DFT results

## MnFe3B (Pm-3m)
r2SCAN results
atomic volume: 12.0 A^3/atom

## CsLi2TaS4 (Ama2)
r²SCAN+rVV10 results
magnetic moment per atom: 0.00 Bohr magnetons per atom

## Li2MgS2 (P6_3mc)
r²SCANh results
calculated band gap: 4.77 eV

## La2NiMnO6 (Fm-3m)
r²SCAN+U results
calculated Eg^dir: 2.44 eV

## Eu2CoGa7 (Amm2)
PBE results
atomic volume: 19.7 A^3/atom

## Li7N2F (R-3m)
PBE results
atomic volume: 10.5 A^3/atom

## SrPaTaO6 (P-6c2)
HSE06 results
calculated Eg^dir: 5.31 eV

## Bi2OCl2F2 (P-1), gap: HSE06, wavelength: 589, thickness: 500
r²SCAN+rVV10 with independent particles and HSE06's gap, at long wavelengths results
index of refraction n(λ → ∞) at the independent-particle level: 2.08
static birefringence Δn (IPA): 0.145

## AgCoF3 (R-3c), start: r²SCAN
spin-polarised G0W0 from r²SCAN results
E(lowest empty d) − E_CBM (G0W0, r2SCAN starting point): 2.28 eV

## ZnGa2SiAs4 (I-42m)
HSE06+D3 results
heat of formation: -0.33 eV per atom

## CsAs3O4Cl2 (P1)
r²SCANh results
atomic volume: 24.5 A^3/atom

## ScNi3B (Pm-3m)
r2SCAN results
ρ_calc: 6.59 g cm⁻³
atomization energy per atom: 5.24 eV per atom
Fermi-level density of states: 0.726 per eV per atom